First-principles data

HISS + one-dimensional multiphonon theory with HSE06 coupling gives a defect pair of a vanadium dopant on a silicon site and the silicon vacancy in 4H-silicon carbide (h and k Si sites, moment 0 μB for q = +1 and 1 μB for q = 0, metastable structure for q = +1) (remark: the same atoms are lower as another defect; the spin is unsure; may be a broken-symmetry spin state; a lower electronic state was found; such values missed their lab check badly, and real capture can be far faster) a direct multiphonon-emission cross section for valence-band hole capture at 300 K, q = 0 of 1.5e-15 cm².